Within DFT (r2SCAN), O diffusion along the [1-100] symmetric tilt boundary with a (11-22) boundary plane in hcp Ru (remark: this method missed its lab check) is found to have an activation energy for diffusion along [1-100] (including any defect formation energy) of 1.15 eV, an activation energy for diffusion along [11-2-3] (including any defect formation energy) of 0.82 eV, an activation energy in the easiest direction minus the bulk value of -0.31 eV and a lowest grain-boundary diffusion activation energy relative to bulk, including the segregation energy of -0.98 eV.

Within DFT (r2SCAN), grain boundary diffusion of S along the Σ5 (310)[001] symmetric tilt grain boundary in fcc Ag (remark: this method missed its lab check) is found to have an activation energy for diffusion along [001] (including any defect formation energy) of 0.41 eV.